The (010) surface of HfTi2N2 (Immm) (6.1 Å film) was studied in r²SCAN+SOC, where its work function equals 2.95 eV.

In experiments on ZnO (wurtzite, P63mc), the electron affinity is 4.57 eV (298 K). Within r²SCAN-L, the (100) surface of ZnO (Pnma) (8.5 Å film) is found to have an electron affinity of 4.35 eV.

Within r2SCAN, CaYPt2 (P4/mmm) is found to have a density of states within about 0.4 eV of the Fermi level of 0.406 states/eV per atom.

The (010) facet of BaMo2F8 (Immm) (12.5-Å-thick slab) was studied in PBEsol (remark: not the ground state), where its ionization potential equals 4.79 eV.

Within PBEsol, the (001) facet of CoPt2 (I41/amd) (17.2-Å-thick slab) is found to have a work function of 5.42 eV.

Within r2SCAN, a Pb-for-Sb substitution (site 4 of 6) in a sheet of Sb2SSeTe (on 1 of 18 sublattice sites) (remark: doubtful: the cells may differ in a second way, such as a distortion that only some of them made, so their differences needn't come from the stated change) is found to have a work function of 5.76 eV.

An Al-for-Zn substitution in Y5AgZn2 (Fmmm) (on 1 of 8 sublattice sites) was studied in HSE06, where its density of states within about 0.4 eV of the Fermi level equals 0.828 states/eV per atom.

Ca5Ga2Al (Fmmm) was studied in HSE06, where its density of states within about 0.4 eV of the Fermi level equals 0.552 states/eV per atom.